Computed values

formula  space group  case  theory  surface energy [J/m2]
(10-10) Nb<sub>2</sub>C surface  P-3m1  13.5 Å thin film  PET-OMat-S (machine-learned potential)  2.76